{"formula": "LiTaNb2O8", "sg": "Cm", "xc": "optB86b-vdW", "remark": "doubtful", "hole mass (harmonic mean over directions) [m_e]": 3.780}
{"formula": "triclinic Sn2PbZnP3Sb", "sg": "P1", "case": "-1% equibiaxial strain in (100)", "xc": "DFT-PBEsol", "energy relative to the unstrained cell [meV/atom]": 0.663, "mean in-plane stress, positive in tension [GPa]": -0.403}
{"formula": "cubic BaNaAs", "sg": "F-43m", "xc": "DFT-PBEsol", "bulk modulus [GPa]": 28}
{"formula": "ramsdellite TiO2", "sg": "Pnma", "case": "+2.4% equibiaxial strain in (100), other strain components zero", "xc": "DFT-r2SCAN", "mean distance to the nearest neighbour [Å]": 1.889, "shortest distance from O to its first shell of neighbours [Å]": 1.876, "longest distance from O to its first shell of neighbours [Å]": 2.084}
{"formula": "tetragonal NiRh2ScB", "sg": "P4/mmm", "case": "+1.5% equibiaxial strain in (110)", "xc": "DFT-PBEsol", "lowest optical phonon at the zone centre (negative if imaginary) [cm⁻¹]": 102.6}
{"formula": "orthorhombic Be2PN3", "sg": "Cmc2_1", "xc": "DFT-r2SCAN", "hole mass (harmonic mean over directions) [m_e]": 0.963, "shear modulus (Hill average) [GPa]": 194.2, "Young's modulus (Hill average) [GPa]": 454.9, "Poisson's ratio (Hill average)": 0.171, "longitudinal speed of sound in a polycrystal [km/s]": 12.32}
{"formula": "triclinic ordered In0.5Ga0.25Al0.25Sb0.25P0.75", "sg": "P1", "xc": "DFT-HSE06", "remark": "doubtful: it includes the strain energy of another functional's geometry", "energy of mixing from In2GaAlP4 and In2GaAlSb4 in the I-4 structure [meV/atom]": 36.73}
{"formula": "orthorhombic AlGa2N2P", "sg": "Imm2", "xc": "DFT-PBEsol", "elastic Debye temperature [K]": 574.9}
{"formula": "tetragonal Cu2PS4", "sg": "I-42m", "xc": "PET-OMat-S (machine-learned potential)", "shear modulus (Hill average) [GPa]": 15.69, "Young's modulus (Hill average) [GPa]": 42.08, "elastic constant C11 [GPa]": 56.95, "elastic constant C12 [GPa]": 27.99, "elastic constant C13 [GPa]": 46.18, "elastic constant C33 [GPa]": 66.27}
{"formula": "tetragonal AgPdLu2", "sg": "P4/mmm", "xc": "MACE-MPA-0 (machine-learned potential)", "volume [Å³ per atom]": 22}
{"formula": "tetragonal InCoMn2", "sg": "P4mm", "xc": "MACE-MPA-0 (machine-learned potential)", "lowest optical phonon at the zone centre (negative if imaginary) [cm⁻¹]": 112.4}
{"formula": "LuYO3", "sg": "P21/m", "xc": "DFT-r2SCAN", "static permittivity": 12}
{"formula": "monoclinic ordered Cd0.25Hg0.75O", "sg": "Pm", "case": "-1% equibiaxial strain in (010)", "xc": "rVV10", "energy relative to the unstrained cell [meV/atom]": 1.399, "mean in-plane stress, positive in tension [GPa]": -1.429}
{"formula": "hexagonal Al3CdLa3Ge2", "sg": "P-62m", "xc": "DFT-r2SCAN", "remark": "doubtful", "resistivity at 300 K [μΩ cm]": 147}
{"formula": "tetragonal Zn3PbO4", "sg": "P-4m2", "xc": "BLYP", "remark": "without LO-TO splitting", "top optical phonon [cm⁻¹]": 456}
{"formula": "Sc3Ni2Hg", "sg": "P4/mmm", "xc": "DFT-HSE06", "density of states within about 0.2 eV of the Fermi level [states/eV per atom]": 0.534, "shear modulus (Hill average) [GPa]": 45.02, "Young's modulus (Hill average) [GPa]": 117.3, "elastic constant C11 [GPa]": 171.4, "elastic constant C12 [GPa]": 69.69, "elastic constant C13 [GPa]": 65.90}
{"formula": "cubic Cr2Nb", "sg": "Fd-3m", "case": "constrained to the VCr2 lattice", "xc": "MACE-MPA-0 (machine-learned potential)", "lowest optical phonon at the zone centre (negative if imaginary) [cm⁻¹]": 183.9}
{"formula": "hexagonal GaBNAs", "sg": "P-6m2", "case": "-1% equibiaxial strain in (0001)", "xc": "HSE06+D3(BJ)", "computed band gap [eV]": 0.4}
{"formula": "Mg3ZnSi2O8", "sg": "Cm", "xc": "DFT-r2SCAN", "computed smallest direct gap [eV]": 4.628}
{"formula": "orthorhombic CuRhMo2", "sg": "Pmmm", "xc": "PET-MAD-S 1.6 (machine-learned potential)", "remark": "without LO-TO splitting", "top optical phonon [cm⁻¹]": 235}
{"formula": "tetragonal PtMo2W", "sg": "P4/mmm", "xc": "PET-OMAD-S (machine-learned potential)", "elastic constant C44 [GPa]": 178.7, "Poisson's ratio (Hill average)": 0.339, "longitudinal speed of sound in a polycrystal [km/s]": 5.392, "transverse speed of sound in a polycrystal [km/s]": 2.663, "elastic Debye temperature [K]": 359.5}
{"formula": "Mn2NiPt9", "sg": "P-3m1", "xc": "optB88-vdW", "net moment [μB per atom]": 0.8}
{"formula": "rhombohedral ordered GeS0.2Se0.6Te0.2", "sg": "R3m", "xc": "DFT-HSE06", "mean electron mass [electron masses]": 0.24}
{"formula": "orthorhombic InAuPt", "sg": "Imma", "xc": "DFT-HSE06", "bulk modulus [GPa]": 119}